Calculated properties

CsS₃ [P-1, No. 2] / G0W0 with spin-orbit coupling / calculated energy gap: 3.21 eV